Simulation summary

At the r2SCAN+U level, Eu<sub>2</sub>FeH<sub>6</sub> in #225 shows a mean combined spin moment of each Eu atom and the polarization it induces of 7 μB.

According to r²SCAN, GdRu4Sn6 in I-42m has a G-modulus of 62.9 GPa, a Young modulus of 163 GPa, a negative ratio of transverse to axial strain of 0.29, a mass density of 9.13 g cm⁻³, a bulk modulus −V(∂P/∂V) of 130 GPa and a universal elastic anisotropy index of 0.06.

At the r²SCAN level, BiMgO3 in P21/c shows a C<sub>44</sub> of 57.0 GPa, a C<sub>55</sub> of 66.4 GPa, a C<sub>66</sub> of 63.2 GPa, a C<sub>15</sub> of -17.4 GPa, a C<sub>25</sub> of -12.8 GPa and a C<sub>35</sub> of 17.4 GPa.

At the r²SCAN level, Pr<sub>3</sub>Ni<sub>4</sub>Ge<sub>4</sub> in #71 shows a G-modulus of 44.1 GPa, a Young modulus of 116 GPa, a negative ratio of transverse to axial strain of 0.32, a mass density of 7.61 g cm⁻³, a bulk modulus −V(∂P/∂V) of 108 GPa and a universal elastic anisotropy index of 0.14.

According to r²SCAN, SrCaSi2 in Pmc21 has a G-modulus of 37.2 GPa, a Young modulus of 89.9 GPa, a negative ratio of transverse to axial strain of 0.21, a mass density of 2.97 g cm⁻³, a bulk modulus −V(∂P/∂V) of 50.6 GPa and a universal elastic anisotropy index of 0.17.

At the r2SCAN+U+rVV10 level, PbMnCl<sub>6</sub> in #15 shows an average Pb Bader charge of 1.39 e, an average Mn Bader charge of 1.65 e and an average Cl Bader charge of -0.51 e.

According to r2SCAN+rVV10, Be(H<sub>2</sub>PO<sub>2</sub>)<sub>2</sub> in #92 has a number of 1s electrons per hydrogen atom in filled states of 1.0, a barycentre of the filled part of the H 1s band referenced to the valence band edge E<sub>v</sub> of -3.83 eV, a number of 3p electrons per phosphorus atom in filled states of 1.9, a barycentre of the filled part of the P 3p band referenced to the valence band edge E<sub>v</sub> of -4.89 eV, a number of 2p electrons per oxygen atom in filled states of 5.0 and a barycentre of the filled part of the O 2p band referenced to the valence band edge E<sub>v</sub> of -2.50 eV.

According to r2SCAN+rVV10, Sc<sub>2</sub>OBr<sub>3</sub> in #12 has a conduction-band effective mass along b of 2.1 m_e, an effective mass of electrons at an angle of 19° to the crystallographic a axis of 2.9 m_e and an electron effective mass at 19° from c* of 7.5 m_e.

At the r²SCAN level, Ca<sub>2</sub>Al<sub>3</sub>O<sub>5</sub>(OH)<sub>3</sub> in #64 shows a formation enthalpy of -2.73 eV/atom.

At the r²SCAN level, TcPt3 in I4/mmm shows a theoretical band gap with SOC of 0.00 eV.

At the r²SCAN level, CoNi2Ir in P2/m shows a C<sub>11</sub> of 441 GPa, a C<sub>12</sub> of 178 GPa, a C<sub>13</sub> of 118 GPa, a C<sub>22</sub> of 436 GPa, a C<sub>23</sub> of 139 GPa and a C<sub>33</sub> of 461 GPa.

At the r²SCAN level, WMnP in Pnma shows a number of 5d electrons per tungsten atom in filled states of 5.3, an occupied W 5d band centre relative to E<sub>F</sub> of -3.45 eV, a number of 3d electrons per manganese atom in filled states of 5.9, an occupied Mn 3d band centre relative to E<sub>F</sub> of -2.65 eV, a number of 3p electrons per phosphorus atom in filled states of 3.6 and an occupied P 3p band centre relative to E<sub>F</sub> of -6.10 eV.